DFT (PBEsol) gives a (001)-oriented orthorhombic V3 W1 surface (Cmcm) (slab thickness = 4.3 Å) a density of states within about 0.2 eV of the Fermi level of 1.585 states/eV per atom.